With r²SCAN with a full core hole, we obtain for an O atom (neighbours In at 2.06 Å (which has 6 O), In at 2.06 Å (5 O), In at 2.20 Å (6 O)) in amorphous In-Ga-Zn oxide (In:Ga:Zn = 4:1:1) (defect-free, quenched sample 5, 1 eV broadening, energy scale calibrated to ZnO's measured peak) (remark: not checked against measurements; a learned potential made the glass) an O K-edge absorption cross section at the 1st of 2 peaks of 1.05 Mb and a maximum cross-section σ_max of O K-edge absorption peak 2 of 2 of 0.91 Mb.
With r²SCAN-D4//ωB97X-D3(BJ), we obtain for the homogeneous gas-phase protolytic reaction between SiH₂Cl₂ and CH₃CH₂OH producing SiH₂ClOCH₂CH₃ and HCl (remark: the same calculation in ωB97M-V missed its lab check on activation energies; part of the path wasn't followed, so the barrier may be higher) an activation enthalpy at 298 K relative to the separated reactants on the singlet surface of 21.2 kJ/mol.
Calculations on a Cl atom (in BCl2; bonded to B) of reacted BCl3 (split into BCl2 (on Al and O) and Cl (on Al)) on clean amorphous Al₂O₃ surface (coverage 0.90 per nm²) with PBEsol ΔSCF on r²SCAN+rVV10 geometries (remark: its lab check passed, but had no case like this; one small patch, and a learned potential made the glass; other products may be lower) yield a Cl 2p3/2 BE (vs. E_vac of the adsorbate-free surface, one-point calibration to experiment) of 205.19 eV.
With RPBE on r²SCAN geometries, we obtain for Ta impurity in RhSi (#62) (rich limits set by the pure elements or spontaneous vacancies, ignoring other compounds) (remark: the same calculation in r2SCAN missed its lab check; may not be converged with the cell's size; this route is in doubt) a Q (V_Rh mechanism, equilibrium, Rh-rich, from the most stable site) of 6.44 eV and an activation energy for Rh-vacancy-mediated diffusion at equilibrium under Si-rich conditions, referenced to the most stable site of 3.45 eV.
Calculations on an O atom (bonded to 3 In and 1 Zn; 3.25 Å from the defect) at an O vacancy with one H 2.6 Å away (charge -1; as H on metal; the missing O was bonded to 2 In and 1 Zn; the metals nearest to the vacant site are In at 1.5 Å, In at 1.9 Å, Zn at 3.3 Å, Zn at 3.4 Å and Zn at 3.5 Å) in amorphous InGaZnO₄ with a low mass density of 5.53 g cm⁻³ with r²SCAN (remark: such values missed their lab check; a learned potential made the glass; the structure isn't a minimum in HSE06; metals trap two of the electrons, and in HSE06 such forms are almost never as stable as charge +1) yield a ¹⁷O C_Q of -1.43 MHz and a quadrupolar asymmetry parameter ηQ of 0.65.
With HSE06, we obtain for the complex formed by a Sc-on-Hf substitution and an interstitial Cu atom (Sc_Hf–Cuᵢ) in monoclinic HfO₂ (#14) (net spin 1 μB at charge -1 and 0 μB at charge -2) (remark: one charge is never the lowest (negative U); such energies were too low in their lab check) a vertical absorption energy for exciting an electron from the defect at charge -2 to the conduction band of 1.81 eV.
With RPBE, we obtain for P substituting for Mo at the coincidence interface of tetragonal MoSi2(110) with O-terminated α-quartz SiO2(0001) (one solute atom per 1.59 nm², matched at 9:7 surface cells, rotated by 19°, SiO2 strained by 4.4% and 4%) (remark: the same calculation in r2SCAN missed its lab check; an idealized interface, with no sites tried inside the SiO2; the partner has distorted; the conductor would break within itself first; the fracture surfaces are metastable; the bare oxygen-rich face may have a lower form) a change in ideal work of separation per segregant atom, Rice-Wang thermodynamic model, segregant on the MoSi₂ fracture surface (negative if embrittling) of -0.71 eV.
Calculations on a gain peak (mostly the scissor of NH2 bonded to Hf and Si) in the infrared difference spectrum (after less before, reacting groups only, field normal to the surface, 20 cm-1 line width) of the step N-HfCl3* + NH3 → N-HfCl2(NH2)* + HCl (earlier: HfCl4 binds at N-H and loses Cl as HCl) on β-Si3N4(0001) with 6.0 NH2 and 6.0 NH per nm² (1.5 nm² cell) with r²SCAN+rVV10 (remark: such values missed their lab check in r2SCAN+rVV10; the product may have lower forms) yield a harmonic vibrational frequency of 1528 1/cm.
Calculations on vanadium (V, which isn't a vacancy) on Si's site in 3C-SiC (F-43m) (in its lowest form at each charge) with DD-r²SCAN (remark: not checked against measurements) yield a principal value of the isotropic elastic dipole tensor, P, for q = +1 and EF = E_VBM (positive = expansive) of 2.7 eV.
Calculations on diffusion of the pair of substitutional P and a vacancy on Si sites along the coincidence interface of tetragonal MoSi2(110) with Si-terminated 3C-SiC(111) (matched at 4:9 surface cells, rotated by 0.1°, SiC strained by -2% and -2.3%) with RPBE (remark: the same calculation in r2SCAN missed its lab check; an idealized interface) yield an Em along [-111] of 1.62 eV, an activation energy for in-plane migration normal to [-111] of 1.62 eV, a migration barrier along the easiest direction, referenced to bulk of 0.85 eV and a migration barrier in the easiest direction minus the bulk's, plus the segregation energy of 0.04 eV.
Calculations on the gas-phase ligand exchange AlH(CH3)2 + Si(CH3)3(N(CH3)2) → AlH(N(CH3)2)(CH3) + Si(CH3)4 with ωB97M-V//ωB97X-D3(BJ) (remark: not checked against measurements) yield a reaction enthalpy ΔHr (298 K) of -42.1 kJ/mol, a free enthalpy of reaction ΔrG at 100 °C and 1 bar of -31.2 kJ/mol, a free enthalpy of reaction ΔrG at 200 °C and 1 bar of -29.1 kJ/mol, a free enthalpy of reaction ΔrG at 300 °C and 1 bar of -27.1 kJ/mol and a free enthalpy of reaction ΔrG at 400 °C and 1 bar of -25.2 kJ/mol.
With RPBE//rev-vdW-DF2, we obtain for AlH3(N(CH3)3) adsorbed on Al/Sc-terminated Al3Sc(111) precovered with 7.7 Br per nm² (1.16 nm² cell) (remark: a rough estimate, and no saddle; the path's top lies elsewhere) an E_barrier for adlayer penetration, from the gas phase of 1.58 eV.
Calculations on a vacuum-separated HfO₂ (100) slab containing 6 cation planes and constructed from the non-centrosymmetric orthorhombic structure (space group Pca2_1) (polar axis c, 1×2 cell, bare, doped with 1 Zr for Hf per 51 Å² cell, dopants in the outermost cation layer) with one-shot HSE06 on r²SCAN+rVV10 orbitals and geometries (remark: not checked against measurements; the k-mesh can miss a band edge) yield an ionisation energy at the face closer to the dopants of 8.39 eV, an IP (far surface) of 8.44 eV, an electron affinity χ on the dopant side of 2.95 eV, a χ (surface far from the dopants) of 3.01 eV and a computed energy gap (counting any surface states) of 5.44 eV.
Calculations on an In atom (bonded to 5 O at 2.07 to 2.34 Å) in amorphous indium zinc oxide with an atomic In:Zn ratio of 2:1 (defect-free, quenched sample 6) with r²SCAN (remark: such values missed their lab check, which had only other elements; a learned potential made the glass) yield a ¹¹⁵In C_Q of 165 MHz and a quadrupolar asymmetry parameter ηQ of 0.31.
With rev-vdW-DF2, we obtain for inward O diffusion at the ε-TaN(10-11) surface with N termination (the most weakly bound atom of an adsorbed layer of 9.5 O atoms/nm² (8 per cell), with the others left on the surface, from its most stable site up to 2.15 Å deep to that 2.15 to 4.3 Å deep) (remark: not checked against measurements; the layer reconstructs the surface, and other reconstructions may be lower; a whole plane shifted sideways, so it may depend on the slab's size; the saddle leads to a state with a displaced host atom) an overall classical barrier height (ZPE excluded) of 2.50 eV, a ΔZPE‡ of 0 eV and a prefactor of the rate constant at 300 °C of 5.9e+12 s⁻¹.
With BEEF-vdW on rev-vdW-DF2 geometries, we obtain for an ordered monolayer of the carboxylic acid C8H8O2 (R-COOH → RCOO* + ½ H2, R = benzyl) on clean Ir(111) (remark: not checked against measurements; a thicker slab probably binds a little more strongly; a small difference, which magnifies errors) a reaction energy ΔEr per molecule inserted into the monolayer (from 3.93 to 4.49 molecules/nm², negative if downhill) of 1.8 eV and a reaction energy ΔEr per molecule inserted into the monolayer (from 4.49 to 5.24 molecules/nm², negative if downhill) of 0.8 eV.
Calculations on a Fe-on-Mg substitution (FeMg) in MgO (charge +2, spin 2, about D4h symmetry, nucleus: Fe with 6 O at 1.90 to 2.09 Å, part of the defect and with the most spin) with DD-PBE0 on HSE06 geometries (remark: transition-metal guests' couplings missed their lab check; the orbital term is left out, and may be large) yield an isotropic component of the ⁵⁷Fe A tensor of -16.5 MHz and a ⁵⁷Fe dipolar hyperfine parameter A_dip (A∥ = A_iso + 2A_dip) of 2.93 MHz.
With ωB97M-V//r²SCAN+rVV10, we obtain for the reaction O-H* + O-SiHMe2* → (O)2SiMe2* + H2 (later ligand exchange; following O-H* + SiH2Me2 → O-SiHMe2* + H2; the grafted Si is bonded to one O of the surface) on amorphous SiO₂ with a surface OH concentration of 4.1 per nm² (1.45 nm² cell) (remark: r2SCAN+rVV10 missed its lab check on barriers; one patch of a glass that a learned potential made) an activation energy of 1.82 eV and a barrier for the back reaction of the adsorbed products of 2.49 eV.
With HSE06, we obtain for the complex formed by a Fe-on-Ga substitution and an interstitial Be atom (Fe_Ga–Beᵢ) in GaN (charge +1, spin 2, about Cs symmetry, nucleus: Be with 3 N at 1.65 to 1.77 Å, 1 Fe at 2.24 Å and 4 Ga at 2.27 to 2.61 Å, part of the defect, 2.24 Å from the atom with the most spin) a p-projected spin magnetization within the atom's PAW sphere of -0.005 electrons.
Calculations on the reaction Al* + F* + Al(CH3)3(g) → Al(CH3)* + AlF(CH3)2(g) at a top Al atom (originally bonded to 6 F) on α-AlF3(01-12) at its sixfold site (1.92 nm² cell) with rev-vdW-DF2//r²SCAN+rVV10 (remark: not checked against measurements) yield a ligand-uptake reaction energy of -0.09 eV.
Calculations on the reaction Ni(tmeda)Cl2* + AlH2* → Ni(tmeda)Cl* + AlH2Cl* on Al-terminated Ni2Al3(10-11) (tmeda: tetramethylethylenediamine) with r²SCAN+rVV10//rev-vdW-DF2 (remark: the same calculation in rev-vdW-DF2 missed its lab check; a lower path, on which other bonds change too, may exist) yield an activation energy Ea (reference: reactants adsorbed separately) of 0.69 eV.
With LAK on r²SCAN geometries, we obtain for an O atom (bonded to 3 In and 1 Zn; 3.46 Å from the defect) at an O vacancy (charge 0; the missing O was bonded to 1 In and 2 Ga; nearest metals Ga at 1.6 Å, In at 1.7 Å, Ga at 2.2 Å, Zn at 2.9 Å and In at 3.1 Å) in amorphous In-Ga-Zn-O (In:Ga:Zn = 2:3:1) (remark: such values missed their lab check; a learned potential made the glass) a ¹⁷O C_Q of -1.98 MHz.
Calculations on the gas-phase ligand exchange In(CH3)3 + SiF4 → In(CH3)2F + SiF3CH3 with transition-state theory with Eckart tunneling on PW6B95-D3(BJ)//ωB97X-D3(BJ) (remark: not checked against measurements) yield a log₁₀ of the second-order rate constant (cm³ molecule⁻¹ s⁻¹) in the infinite-pressure limit at 100 °C of -23.2, a log₁₀ of the second-order rate constant (cm³ molecule⁻¹ s⁻¹) in the infinite-pressure limit at 200 °C of -21.4, a log₁₀ of the second-order rate constant (cm³ molecule⁻¹ s⁻¹) in the infinite-pressure limit at 300 °C of -20.2 and a log₁₀ of the second-order rate constant (cm³ molecule⁻¹ s⁻¹) in the infinite-pressure limit at 400 °C of -19.4.
With HSE06, we obtain for Pd on C's site in C (Fd-3m) (charge +1, spin 1/2, about C3v symmetry, nucleus: C with 3 C at 1.48 to 1.51 Å and 1 Pd at 1.85 Å, 3.11 Å from the atom with the most spin, mean of 3 alike) a principal ¹³C hyperfine coupling constant of smallest magnitude of -0.50 MHz, a ¹³C hyperfine tensor eigenvalue with the second-largest absolute value of -0.94 MHz, a largest-magnitude principal value of the ¹³C hyperfine tensor of 10.0 MHz and a core-polarization correction to the ¹³C Fermi-contact hyperfine coupling of -3.36 MHz.